Crystal & System & Functional & Remark & Result \\
\hline
clean Si(001)-(2×1) with its surface layer replaced by Ge & reaction PH3(g) → PH2* + H* (dissociative adsorption) at the two atoms of one dimer (bare Ge and bare Ge), 2.36 nm² supercell & transition-state theory on rev-vdW-DF2//r2SCAN+rVV10 & r2SCAN+rVV10 missed its lab check on barriers & log10 of the rate constant of crossing the barrier in s⁻¹ (from the adsorbed state, 800 °C) 8.5; log10 of the rate constant of crossing the barrier in s⁻¹ (from the adsorbed state, 1000 °C) 9.1 \\
otherwise clean Si(001)-2x1 strained in plane by +1.5% & reaction SiH2* → SiH* + H* (decomposition of an adsorbed fragment; the group's H moves to a surface Si atom that is two bonds from its site) bridging the two atoms of one dimer (Si and Si), 2.44 nm² supercell & transition-state theory on HSE06-D3(BJ)//r2SCAN+rVV10 & r2SCAN+rVV10 missed its lab check on barriers; the path was followed in a higher electronic state & log10 of the rate constant of crossing the barrier in s⁻¹ (400 °C) 3.3; log10 of the rate constant of crossing the barrier in s⁻¹ (600 °C) 5.5; log10 of the rate constant of crossing the barrier in s⁻¹ (800 °C) 6.9; log10 of the rate constant of crossing the barrier in s⁻¹ (1000 °C) 7.9 \\
H-terminated Ge(110) & reaction H* + H* → H2(g) (recombinative desorption) at two bonded surface atoms (Ge-H and Ge-H), 1.36 nm² supercell & transition-state theory on r2SCAN+rVV10 & this method missed its lab check on barriers & log10 of the rate constant of crossing the barrier in s⁻¹ (300 °C) -7.2; log10 of the rate constant of crossing the barrier in s⁻¹ (400 °C) -4.0; log10 of the rate constant of crossing the barrier in s⁻¹ (500 °C) -1.7 \\
hydroxylated α-cristobalite SiO2(101) with 4.9 single silanols per nm² & reaction O-GaMe2* → O-Ga(CH2)* + CH4 (hydrogen transfer between ligands; following O-H* + GaMe3 → O-GaMe2* + CH4; the grafted Ga is bonded to one O and one OH of the surface), 1.63 nm² supercell & transition-state theory on rev-vdW-DF2//r2SCAN+rVV10 & not checked against measurements; a lower path may exist & log10 of the rate constant of crossing the barrier in s⁻¹ (100 °C) -33.2; log10 of the rate constant of crossing the barrier in s⁻¹ (200 °C) -23.4; log10 of the rate constant of crossing the barrier in s⁻¹ (300 °C) -17.0; log10 of the rate constant of crossing the barrier in s⁻¹ (400 °C) -12.4 \\
clean Si(001)-2x1, one subsurface P just under the site & reaction SiH4(g) → SiH3* + H* (dissociative adsorption) at the two atoms of one dimer (bare Si and bare Si), 2.36 nm² supercell & transition-state theory on HSE06-D3(BJ)//r2SCAN+rVV10 & r2SCAN+rVV10 missed its lab check on barriers; its electronic state is in doubt & log10 of the rate constant of crossing the barrier in s⁻¹ (from the adsorbed state, 800 °C) 10.9; log10 of the rate constant of crossing the barrier in s⁻¹ (from the adsorbed state, 1000 °C) 11.1 \\
AlN(10-10), with one NH2 on each top Al and one H on each top N & reaction N-AlMeCl* + NH3 → N-AlCl(NH2)* + CH4 (co-reactant's ligand exchange; following N-H* + AlMe2Cl → N-AlMeCl* + CH4; the grafted Al is bonded to one N and one NH2 of the surface), 0.93 nm² cell & transition-state theory on r2SCAN+rVV10 & this method missed its lab check on barriers & log10 of the rate constant of crossing the barrier in s⁻¹ (from the adsorbed state, 300 °C) 0.1; log10 of the rate constant of crossing the barrier in s⁻¹ (from the adsorbed state, 400 °C) 2.0 \\
(110) surface of RuAl with 9.0 terrace F per nm² & etch step *AlF + *F → AlF2(g) (the Al is an adatom, and takes F from the terrace), 1.00 nm² supercell & transition-state theory on rev-vdW-DF2//r2SCAN+rVV10 & not checked against measurements; its electronic state is in doubt; r2SCAN+rVV10's magnetism here may be an artefact; the products lie above the transition state & log10 of the rate constant of crossing the barrier in s⁻¹ (from the start of the path, 25 °C) 11.6; log10 of the rate constant of crossing the barrier in s⁻¹ (from the start of the path, 250 °C) 12.1; log10 of the rate constant of crossing the barrier in s⁻¹ (from the start of the path, 600 °C) 12.3 \\
GaN(10-10) clean surface & reaction Be (adatom) + Ga (top layer) → Be (top layer) + Ga (adatom) (an adatom's exchange into the top layer), 1.32 nm² supercell & transition-state theory on ωB97M-V//r2SCAN+rVV10 & not checked against measurements & log10 of the rate constant of crossing the barrier in s⁻¹ (700 °C) 10.4; log10 of the rate constant of crossing the barrier in s⁻¹ (900 °C) 10.8; log10 of the rate constant of crossing the barrier in s⁻¹ (1100 °C) 11.1 \\